crystal & space group & method & remark & alloy formation enthalpy from the Fd-3m parent compounds KPb2 and KP2 [meV per atom] \\
\hline
K2PbP3 & R-3m & DFT-PBE & doubtful: the cell and its end members may not have kept one structure & -13.68 \\